Simulation summary

[r²SCAN+rVV10] GdBiSe3 (Pnma): net magnetic moment μ = 0.00 μ_B/atom
[r²SCAN+rVV10] CuZn2InSe4 (I-42m): net magnetic moment μ = 0.00 μ_B/atom
[DFT-HSE06] SrH(OH) (P4/nmm): net magnetic moment μ = 0.00 μ_B/atom
[r²SCAN+rVV10] CaGd2Te4 (C2/m): net magnetic moment μ = 0.00 μ_B/atom
[DFT-r2SCAN] Ti15PtSi16 (Cm): net magnetic moment μ = 0.00 μ_B/atom
[DFT-r2SCAN] Ti6Al2C (P-3m1) (remark: the magnetic order is undecided): net magnetic moment μ = 0.00 μ_B/atom
[r²SCAN+rVV10] Sc2AsSe (P63/mmc): net magnetic moment μ = 0.00 μ_B/atom
[DFT-r2SCAN] osmium disilicide (Cmce): net magnetic moment μ = 0.00 μ_B/atom